Simulation summary

- triclinic NiCr3P6Te2O24 [P1, triclinic]: r2SCAN+U shifted to the HSE06 gap long-wavelength index of refraction 1.90, electronic part of the relative permittivity (ε_el) 3.60, refractive index n (λ = 589 nm) 1.97, long-wavelength Δn 0.144, birefringence Δn at 589 nm 0.177, energy at which direct absorption first reaches 1 per micrometre 2.77 eV
- tetragonal La2MgCu4Ga3 [P-4m2, tetragonal]: DFT (r2SCAN) worst-axis resistivity scaling figure of merit ρ_0 × λ 23.2 ×10⁻¹⁶ Ω m²
- Sr3GaAlGe2 [Imm2]: DFT (r2SCAN) (remark: metallic, and in good metals electrons carry most of the heat) K/G 1.32, longitudinal sound velocity v_L 4.58 km/s, sound velocity v_T (shear mode) 2.81 km/s, average sound velocity 3.10 km/s, Debye temperature 305 K, glass limit of κ_lat 0.62 W/mK
- orthorhombic CrCo2Ir [Cmcm, orthorhombic]: DFT (r2SCAN) d ln M/d ln V 1.59, bulk modulus of elasticity 191 GPa
- monoclinic C4H4Cl6Ga2N2 [P21/c, monoclinic]: r2SCAN+rVV10 energy above the convex hull 150 meV/atom, cohesive energy (E_coh) 4.20 eV/atom, crystal density 2.23 g cm⁻³
- monoclinic RaLuAgS3 [C2/m, monoclinic]: r2SCAN shifted to the HSE06 gap refractive index at 589 nm normal to the bc plane 2.53, refractive index n in the crystallographic c direction at λ = 589 nm 2.58, refractive index for 589 nm light polarised parallel to the b-axis 2.62
- triclinic C14H28CoNa2O20 [P-1, triclinic]: r2SCAN+U+rVV10 C11 34.8 GPa, C12 13.1 GPa, C13 19.7 GPa, C22 42.4 GPa, C23 31.9 GPa, C33 95.5 GPa
- tetragonal Ag3Te2 [P-421m, tetragonal]: r2SCAN+rVV10 bare plasma frequency ω_pl 2.67 eV, r.m.s. Fermi speed 3.10 ×10⁵ m/s, ρ·λ 22.5 ×10⁻¹⁶ Ω m², minimum plasma frequency 2.58 eV, largest principal plasma frequency 2.72 eV, electrical resistivity times electron mean free path (ρ·λ) for transport along the best axis 21.7 ×10⁻¹⁶ Ω m²
- rhombohedral SrMo(BO3)2 [R-3, rhombohedral]: r2SCAN+U magnitude of C_Q(Mo) 9.12 MHz, highest Mo NQR frequency 2.74 MHz, B-site V_zz 2.78 ×10²¹ V/m², asymmetry parameter of the electric field gradient at B 0.00, magnitude of C_Q(B) 2.73 MHz, highest B NQR frequency 1.36 MHz
- tetragonal Mg4RhGa [I4/mcm, tetragonal]: DFT (r2SCAN) optical reflectivity R at 450 nm 55 %, optical reflectivity R at 550 nm 69 %, optical reflectivity R at 633 nm 71 %, optical reflectivity R at 650 nm 70 %
- tetragonal TaV2AuN [P4/mmm, tetragonal]: DFT (r2SCAN) g(E_F) 0.53 per eV per atom
- monoclinic La3Cu2Si4 [C2/m, monoclinic]: DFT (r2SCAN) average La Bader charge 1.38 e, average Cu Bader charge -0.53 e, average Si Bader charge -0.78 e